DFT results

* BaPRu (space group P4/nmm): r2SCAN+rVV10 ΔEf -0.97 eV per atom
* CaP₂Pd₂ (space group I4/mmm): r2SCAN, for the best-conducting or the mean polarisation lowest plasmon energy (best-conducting or mean polarization) 15.34 eV
* P₃V₅ (space group P6₃/mcm): r²SCAN (remark: the magnetic order is undecided) maximum local moment m_max 0.74 Bohr magnetons, saturation magnetization 0.01 T, magnitude of the spin polarisation P at the Fermi energy 1 %, lowest energy among non-FM spin configurations, referenced to FM -2 meV per magnetic atom
* AlBO₄Sn (space group Pnma): r2SCAN with independent particles and HSE06's gap, at long wavelengths IPA birefringence Δn(0) in the static limit 0.160, independent-particle refractive index in the long-wavelength limit 1.99